Simulation summary

Calculations on Ca$_{2}$In$_{3}$Rh$_{2}$Sn (Cm, monoclinic) with r²SCAN yield an average partial charge on calcium by Bader partitioning of 1.38 e, an average partial charge on rhodium by Bader partitioning of -1.24 e, an average partial charge on indium by Bader partitioning of -0.04 e and an average partial charge on tin by Bader partitioning of -0.17 e.

With r²SCAN, we obtain for GeMnPt$_{6}$ (P4/mmm, tetragonal) an average partial charge on manganese by Bader partitioning of 1.13 e, an average partial charge on platinum by Bader partitioning of -0.32 e and an average partial charge on germanium by Bader partitioning of 0.79 e.

With r²SCAN, we obtain for Ge$_{2}$PdTi$_{6}$ (P$\bar{6}$2m, hexagonal) an average partial charge on titanium by Bader partitioning of 1.03 e, an average partial charge on palladium by Bader partitioning of -2.35 e and an average partial charge on germanium by Bader partitioning of -1.92 e.

With r²SCAN, we obtain for Mn$_{7}$N$_{2}$Pt (P4/mmm, tetragonal) an average partial charge on manganese by Bader partitioning of 0.69 e, an average partial charge on platinum by Bader partitioning of -1.55 e and an average partial charge on nitrogen by Bader partitioning of -1.65 e.

With r²SCAN, we obtain for BaCaSn (P63mc) an average partial charge on barium by Bader partitioning of 1.12 e, an average partial charge on calcium by Bader partitioning of 1.29 e and an average partial charge on tin by Bader partitioning of -2.41 e.

With r²SCAN, we obtain for Ba8PtAg2Au (P2/m) an average partial charge on barium by Bader partitioning of 0.90 e, an average partial charge on platinum by Bader partitioning of -2.05 e, an average partial charge on silver by Bader partitioning of -1.66 e and an average partial charge on gold by Bader partitioning of -1.83 e.

Calculations on Ba$_{2}$ClInO$_{3}$ (P4/nmm, tetragonal) with r²SCAN yield an average partial charge on barium by Bader partitioning of 1.56 e, an average partial charge on indium by Bader partitioning of 1.86 e, an average partial charge on oxygen by Bader partitioning of -1.39 e and an average partial charge on chlorine by Bader partitioning of -0.81 e.

With r²SCAN, we obtain for P$_{2}$Pd$_{7}$Sc (I4/mmm, tetragonal) an average partial charge on scandium by Bader partitioning of 1.68 e, an average partial charge on palladium by Bader partitioning of -0.24 e and an average partial charge on phosphorus by Bader partitioning of 0.01 e.

With r2SCAN+U+rVV10, we obtain for Cl$_{8}$H$_{2}$TlW (P$\bar{1}$, triclinic) an average partial charge on thallium by Bader partitioning of 0.83 e, an average partial charge on tungsten by Bader partitioning of 2.38 e, an average partial charge on hydrogen by Bader partitioning of 0.37 e and an average partial charge on chlorine by Bader partitioning of -0.50 e.

Calculations on NbNiPt$_{6}$ (Fmmm, orthorhombic) with r²SCAN yield an average partial charge on niobium by Bader partitioning of 1.69 e, an average partial charge on nickel by Bader partitioning of 0.32 e and an average partial charge on platinum by Bader partitioning of -0.33 e.

With r2SCAN+U, we obtain for LiFeSi2O6 (P21/c) an average partial charge on lithium by Bader partitioning of 0.92 e, an average partial charge on iron by Bader partitioning of 2.00 e, an average partial charge on silicon by Bader partitioning of 3.34 e and an average partial charge on oxygen by Bader partitioning of -1.60 e.

With r²SCAN, we obtain for C$_{4}$TaTi$_{5}$ (C2/m, monoclinic) an average partial charge on titanium by Bader partitioning of 1.27 e, an average partial charge on tantalum by Bader partitioning of 1.95 e and an average partial charge on carbon by Bader partitioning of -2.08 e.

Calculations on Rb2NaCeF6 (No. 87) with r2SCAN+U yield an average partial charge on rubidium by Bader partitioning of 0.90 e, an average partial charge on sodium by Bader partitioning of 0.90 e, an average partial charge on cerium by Bader partitioning of 2.27 e and an average partial charge on fluorine by Bader partitioning of -0.83 e.

Calculations on Ti(SeO3)2 (R3) with r2SCAN+rVV10 yield an average partial charge on titanium by Bader partitioning of 2.41 e, an average partial charge on selenium by Bader partitioning of 2.13 e and an average partial charge on oxygen by Bader partitioning of -1.11 e.

With r²SCAN, we obtain for Lu4(Te4O10)(SO4)4 (P-1) an average partial charge on lutetium by Bader partitioning of 2.34 e, an average partial charge on tellurium by Bader partitioning of 2.43 e, an average partial charge on sulfur by Bader partitioning of 4.14 e and an average partial charge on oxygen by Bader partitioning of -1.37 e.

With r²SCAN, we obtain for Zn7V3O12(SO4)(OH)3 (P63mc) an average partial charge on zinc by Bader partitioning of 1.43 e, an average partial charge on vanadium by Bader partitioning of 2.29 e, an average partial charge on hydrogen by Bader partitioning of 0.59 e, an average partial charge on sulfur by Bader partitioning of 4.07 e and an average partial charge on oxygen by Bader partitioning of -1.20 e.

With r²SCAN, we obtain for AsAu$_{2}$Ba$_{6}$ (Pnnm, orthorhombic) an average partial charge on barium by Bader partitioning of 0.93 e, an average partial charge on gold by Bader partitioning of -1.82 e and an average partial charge on arsenic by Bader partitioning of -1.97 e.

Calculations on BaIn$_{11}$Mg (C2/m, monoclinic) with r²SCAN yield an average partial charge on barium by Bader partitioning of 1.27 e, an average partial charge on magnesium by Bader partitioning of 1.46 e and an average partial charge on indium by Bader partitioning of -0.25 e.

Calculations on LiMgTl (P6$_{3}$/mmc, hexagonal) with r²SCAN yield an average partial charge on lithium by Bader partitioning of 0.85 e, an average partial charge on magnesium by Bader partitioning of 1.31 e and an average partial charge on thallium by Bader partitioning of -2.12 e.

With r²SCAN, we obtain for AlHf$_{2}$Sn$_{3}$ (Amm2, orthorhombic) an average partial charge on hafnium by Bader partitioning of 1.21 e, an average partial charge on aluminum by Bader partitioning of 0.31 e and an average partial charge on tin by Bader partitioning of -0.91 e.

Calculations on CoMoO3(SeO3)·H2O (P-1) with r2SCAN+U yield an average partial charge on cobalt by Bader partitioning of 1.51 e, an average partial charge on molybdenum by Bader partitioning of 2.83 e, an average partial charge on hydrogen by Bader partitioning of 0.66 e, an average partial charge on selenium by Bader partitioning of 2.10 e and an average partial charge on oxygen by Bader partitioning of -1.11 e.

With r²SCAN, we obtain for AgBa$_{6}$PdRh$_{2}$ (R3, rhombohedral) an average partial charge on barium by Bader partitioning of 1.03 e, an average partial charge on rhodium by Bader partitioning of -1.74 e, an average partial charge on palladium by Bader partitioning of -1.50 e and an average partial charge on silver by Bader partitioning of -1.21 e.

Calculations on Cs3HgCd2F9 (P-3m1) with r²SCAN yield an average partial charge on cesium by Bader partitioning of 0.92 e, an average partial charge on mercury by Bader partitioning of 1.31 e, an average partial charge on cadmium by Bader partitioning of 1.50 e and an average partial charge on fluorine by Bader partitioning of -0.78 e.

With r2SCAN+rVV10, we obtain for As$_{2}$Cs$_{3}$Lu (Ibam, orthorhombic) an average partial charge on cesium by Bader partitioning of 0.69 e, an average partial charge on lutetium by Bader partitioning of 1.66 e and an average partial charge on arsenic by Bader partitioning of -1.86 e.

With r²SCAN, we obtain for Ni$_{3}$Pu (R$\bar{3}$m, rhombohedral) an average partial charge on plutonium by Bader partitioning of 1.12 e and an average partial charge on nickel by Bader partitioning of -0.37 e.

Calculations on AgNi$_{8}$Sc$_{3}$ (R3m, rhombohedral) with r²SCAN yield an average partial charge on scandium by Bader partitioning of 1.55 e, an average partial charge on nickel by Bader partitioning of -0.54 e and an average partial charge on silver by Bader partitioning of -0.35 e.

Calculations on Zn3MoN4 (Pmn21) with r²SCAN yield an average partial charge on zinc by Bader partitioning of 1.16 e, an average partial charge on molybdenum by Bader partitioning of 2.26 e and an average partial charge on nitrogen by Bader partitioning of -1.43 e.

Calculations on NiSnF6·6H2O (R-3) with r2SCAN+U+rVV10 yield an average partial charge on nickel by Bader partitioning of 1.44 e, an average partial charge on tin by Bader partitioning of 2.84 e, an average partial charge on oxygen by Bader partitioning of -1.24 e, an average partial charge on hydrogen by Bader partitioning of 0.64 e and an average partial charge on fluorine by Bader partitioning of -0.76 e.

Calculations on ruthenium oxide (P2$_{1}$/c, monoclinic) with r²SCAN yield an average partial charge on ruthenium by Bader partitioning of 1.84 e and an average partial charge on oxygen by Bader partitioning of -0.92 e.

Calculations on CaF$_{6}$PbRb$_{2}$ (Fm$\bar{3}$m, cubic) with r²SCAN yield an average partial charge on rubidium by Bader partitioning of 0.91 e, an average partial charge on calcium by Bader partitioning of 1.66 e, an average partial charge on lead by Bader partitioning of 1.58 e and an average partial charge on fluorine by Bader partitioning of -0.84 e.

Calculations on As$_{2}$CoCuO$_{7}$ (P1, triclinic) with r2SCAN+U yield an average partial charge on copper by Bader partitioning of 1.29 e, an average partial charge on cobalt by Bader partitioning of 1.50 e, an average partial charge on arsenic by Bader partitioning of 2.85 e and an average partial charge on oxygen by Bader partitioning of -1.21 e.

Calculations on VNi4Ir (C2/m) with r²SCAN yield an average partial charge on vanadium by Bader partitioning of 1.19 e, an average partial charge on nickel by Bader partitioning of -0.11 e and an average partial charge on iridium by Bader partitioning of -0.75 e.